Formula & Space group & Case & Functional & Stiffness of the softest long-wavelength acoustic wave (at 17.5% shear strain) [GPa] \\
\hline
tetragonal MoSi$_2$ & I4/mmm, No. 139 & C11b structure, (013)[100] shear, all other stress components relaxed & r2SCAN meta-GGA & 65.0 \\